Calculated properties

B2GP-PLYP-D3(BJ)//ωB97X-D3(BJ) predicts that gaseous ZnMe(nPr) (name: methyl(propyl)zinc) (remark: not checked against measurements) has an adiabatic ionisation potential (AIP) of 8.33 eV.
transition-state theory on r²SCAN+rVV10 with PBEsol's prefactor predicts that one Co adatom at the triangular-microfaceted B step of the Rh(111) surface (remark: this method missed its lab check on barriers; the slab's magnetism may be an artefact) has a k_terrace per path for hopping (T = 25 °C) of 3.8e+09 s⁻¹, a k_terrace per path for hopping (T = 100 °C) of 1.4e+10 s⁻¹ and a k_terrace per path for hopping (T = 250 °C) of 6.7e+10 s⁻¹.
r²SCAN on r²SCAN+rVV10 geometries predicts that an N atom (bonded to 3 H, and to Mo of the surface) of intact adsorbed NH3 on pristine molybdenum (110) substrate (coverage = 0.89/nm2) has a ground-state QTAIM charge of N of -1.28 e, a N Bader charge (core-hole state, incl. hole charge) of -1.42 e and a change in adsorbate Bader electron population from the ground state to the core-hole state (overestimates electron transfer) of 0.50.
B2GP-PLYP-D3(BJ)//ωB97X-D3(BJ) gives the loss of H⁻ from PHCl on gas-phase electron attachment to leave neutral PCl (remark: not checked against measurements) a 0 K thermochemical threshold energy of 2.45 eV.
PBEsol ΔSCF on r²SCAN+rVV10 geometries predicts that a C atom (in CH3Al; bonded to 3 H and Al) of reacted AlMe2Cl (split into CH3Al (on Co), CH3 (on Co) and Cl (on Co)) on pristine cobalt (0001) substrate (coverage = 1.19/nm2) (remark: its lab check passed, but had no case like this; other products may be lower; the hole is probably overscreened in this small cell) has an EB(C 1s) (EF = 0, calibrated to one experimental line) of 283.70 eV.
ωB97X-D3(BJ) predicts that gaseous MoCl2(NH2)⁺ (triplet, cation of: amidodichloromolybdenum) has a Hirshfeld atomic charge of Mo of 0.86 e, a Hirshfeld partial charge on each chlorine atom of -0.01 e, a Hirshfeld partial charge on the amido ligand of 0.17 e, an integrated spin density on the Mo atom (Hirshfeld partitioning) of 1.83, a Hirshfeld spin population per Cl atom of 0.11 and a sum of Hirshfeld atomic spin populations over the amido ligand of -0.05.
B3LYP-D4/C-PCM predicts that the fifth transition state in the aqueous cleavage of the Si-N bond of Si(NH2)3-N(SiH3)2 (a cluster model of silicon nitride) by H3PO4 (3 further explicit waters, etchant at 1 mol/L, associative path; at this point: 2 H transfers) has a Si-N bond distance (bond to the leaving group) of 1.957 Å and a magnitude of the imaginary frequency ν‡ of 382 cm^-1.
r²SCAN+rVV10//rev-vdW-DF2 gives the reaction SiI4* → SiI3* + I* on Si-terminated IrSi(011) (axes b < a < c) (remark: the same calculation in rev-vdW-DF2 missed its lab check; it probably has a faster way to split; an earlier saddle may be higher; a reactant or product has no intact minimum) a transition-state energy relative to the gas-phase reactant of -1.33 eV.
ωB97M-V/C-PCM//B3LYP-D4 with no outer waters gives the complexation reaction [IrCl5(H2O)]²⁻ + Cl⁻ = [IrCl6]³⁻ + H2O in water (remark: the same calculation in ωB97M-V/SMD missed its lab check) a log10 of the stability constant at 25 °C of 0.7.
rev-vdW-DF2 predicts that a 3-atom In cluster on single-layer hexagonal BN (prior to any reaction with the substrate) (remark: the same calculation in r2SCAN+rVV10 missed its lab check) has an energy of the heaped or upright form less the flat-lying form of 0.12 eV.
ωB97M-V//ωB97X-D3(BJ) gives the gas-phase dissociation GeCl(NMe2)2 → GeCl(NMe2) + NMe2 (remark: not checked against measurements) a bond dissociation energy at 0 K of 0.86 eV.
LAK on r²SCAN geometries predicts that a Ga atom (neighbours O at 1.82, 1.83, 1.87 and 1.88 Å; nearest metal Ga at 2.99 Å; 4.13 Å from the defect) at an O vacancy holding one H (charge 0; as H on metal; the missing O was bonded to 3 Ga; nearest metals Ga at 1.2 Å, Ga at 1.8 Å, Ga at 2.5 Å, Ga at 3.1 Å and Ga at 3.2 Å) in amorphous Ga2O3 (remark: a learned potential made the glass; this form is never the stable one in HSE06) has an integrated s spin density within the atom's PAW sphere of 0.002 electrons, an α minus β p-electron population in the atom's PAW sphere of 0.002 electrons and an atomic d spin population ρd within the PAW radius of 0.001 electrons.
r²SCAN-D4//ωB97X-D3(BJ) gives gas-phase dissociative attachment (e + TaCl2(NH2) → NH2 + TaCl2⁻) (remark: not checked against measurements; a ground state's spin is unsure) a 0 K thermochemical threshold energy of 3.19 eV.
r²SCAN+rVV10 predicts that the reaction As-As + H2O → As-OH + H-As of one molecule with one As-As bond in a-As2Se3 (at one 2.57 Å bond picked as typical, with the attacked As bonded to 2 Se and 1 As, and the leaving As to 2 Se and 1 As at angles of 96° and 97° to the bond) (remark: not checked against measurements; a learned potential made the glass) has an energy of the unreacted molecule adjacent to the bond vs. the isolated molecule and guest-free glass of -0.25 eV.
transition-state theory on r²SCAN+rVV10 predicts that MoO2Cl2 adsorbed on a full inhibitor layer of benzotriazole (bound by benzotriazole → C6H4N3* + ½ H2; 5.0 per nm²) on clean TiN(100) surface (1.78 nm² supercell, gas pressure 10 Pa) (remark: not checked against measurements; its electronic state is in doubt; with estimated vibrations) has a common logarithm of the fraction of sites occupied by the intact molecule at equilibrium at 400 °C, disregarding reactions of -9.8.
ωB97M-V with measured sublimation enthalpies predicts that the reaction 1/2 [RuF5]2(g) + 5 Al(CH3)3(g) → Ru(s) + 5 Al(CH3)2F(g) + 5 CH3(g) (remark: this method missed its lab check) has a ΔH_rxn(298 K) of -3.35 eV.